Calculated properties

DFT-HSE06 run on TiSi3C4 [R3m] (remark: without LO-TO splitting) finished: highest zone-center phonon frequency = 891 cm⁻¹
DFT-PBEsol run on ordered In0.5Ga0.5As0.25P0.5Sb0.25 [#3], at 1.5 GPa finished: lowest optical phonon at the zone centre (negative if imaginary) = 48.62 cm⁻¹
DFT-HSE06 run on ordered Cs0.5K0.5HI2 [#97], at 2 GPa finished: calculated smallest direct gap = 4.726 eV
DFT-PBEsol run on Ca2PtSe [#166] finished: elastic constant C13 = 43.21 GPa, elastic constant C33 = 84.11 GPa, elastic constant C44 = 40.25 GPa, Poisson's ratio (Hill average) = 0.286, longitudinal speed of sound in a polycrystal = 3.919 km/s, transverse speed of sound in a polycrystal = 2.146 km/s
DFT-PBEsol run on TaPt8 [#139], +0.8% uniaxial strain along [100] finished: volume = 15 Å³ per atom
r2SCAN+D3(BJ) run on CsKNaH2F [I4mm] finished: static dielectric constant = 9
DFT-HSE06 run on YNiHgGe2 [#119], on the lattice of YNiHgSi2 finished: density of states within about 0.2 eV of the Fermi level = 0.178 states/eV per atom
DFT-PBEsol run on GeTiO4 [#9], -1% biaxial strain in the (100) plane finished: lowest optical phonon at the zone centre (negative if imaginary) = 16.26 cm⁻¹
DFT-PBEsol run on Be3ZnSeTe3 [#6], -2% biaxial strain in the (100) plane (remark: without LO-TO splitting) finished: highest zone-center phonon frequency = 541 cm⁻¹
DFT-r2SCAN run on ScHfIr2 [I4/mmm] finished: volume = 17 Å³ per atom
optB86b-vdW run on MoAs [P-6m2] finished: volume = 16 Å³ per atom
DFT-PBEsol run on Al8P7As [F-43m] finished: lowest optical phonon at the zone centre (negative if imaginary) = 86.26 cm⁻¹, birefringence (extraordinary less ordinary index) = 0.000
DFT-PBEsol run on Pb2CdTeO6 [Fm-3m] finished: mean electron effective mass = 0.33 electron masses
DFT-r2SCAN run on In5AlAs2Sb4 [#156] finished: lattice constant a = 4.485 Å, lattice constant c = 22.00 Å, density = 5.364 g/cm³, mean distance to the nearest neighbour = 2.705 Å
DFT-HSE06 run on Rb2AuAs [Cmcm], on the lattice of Cs2AuAs finished: calculated band gap = 1.2 eV
EV93 run on ordered In0.25Ga0.75Sb0.25As0.75 [#38] finished: mean electron effective mass = 0.04 electron masses
DFT-HSE06 run on SrPtBi2 [Cmmm] (remark: doubtful) finished: mean Fermi velocity = 5.642 10⁵ m/s
DD-RSH-CAM run on K6S2Se [#139] finished: calculated smallest direct gap = 4.522 eV
DFT-PBEsol run on ordered Cd0.5Zn0.5Te [#156] finished: energy relative to the R3m structure = 4.74 meV/atom
r2SCAN+rVV10 run on LaPbSOCl [#6] finished: mean electron effective mass = 0.98 electron masses
MACE-MPA-0 (machine-learned potential) run on ordered GaAlTe0.5S1.5Se [#1] (remark: without LO-TO splitting) finished: highest zone-center phonon frequency = 452 cm⁻¹
DFT-PBEsol run on Ti2CuAl3 [#166] finished: transverse speed of sound in a polycrystal = 4.668 km/s, elastic Debye temperature = 623.6 K
DFT-r2SCAN run on NiCuIn [Imma], on the lattice of NiAuIn finished: density of states within about 0.2 eV of the Fermi level = 0.418 states/eV per atom, largest spin moment on one atom = 0.000 μB, Drude plasma energy (mean over directions) = 3.304 eV, resistivity times mean free path, ρλ (mean over directions) = 22.24 10⁻¹⁶ Ω m²
evGW0@r2SCAN run on Ba2GaO3Cl [P4/nmm] finished: calculated smallest direct gap = 4.102 eV